First-principles data

H-phase AlNTi2 by r2SCAN+rVV10 => ΔEf -1.33 eV per atom
BaAg2Tl intermetallic [Pmma] by r2SCAN meta-GGA => ΔEf -0.28 eV per atom